Task: estimate the WC result for YCuIn3 [I4mm].
Answer: electronic DOS in a window of about ±0.2 eV centered on the Fermi energy 0.232 states/eV per atom

Task: estimate the PBEsol result for Al4PtSn [P4/mmm].
Answer: electronic DOS in a window of about ±0.2 eV centered on the Fermi energy 0.280 states/eV per atom, Drude plasma energy ħω_p averaged over directions 4.786 eV, Drude plasma frequency for light polarized in the basal plane 4.644 eV, intraband plasma energy for polarisation parallel to the c axis 5.057 eV, directionally averaged resistivity–mean free path product 17.23 10⁻¹⁶ Ω m² and (ρλ)_ab 18.31 10⁻¹⁶ Ω m²

Task: estimate the r2SCAN+SOC result for Ru6TaW [P4/mmm].
Answer: electronic DOS in a window of about ±0.2 eV centered on the Fermi energy 1.018 states/eV per atom

Task: estimate the PBEsol result for AuNiSb2 [P-3m1].
Answer: electronic DOS in a window of about ±0.2 eV centered on the Fermi energy 0.424 states/eV per atom, average Fermi velocity 7.038 10⁵ m/s, GH 30.88 GPa, VRH-averaged elastic modulus E 84.73 GPa, C11 155.2 GPa and C12 95.99 GPa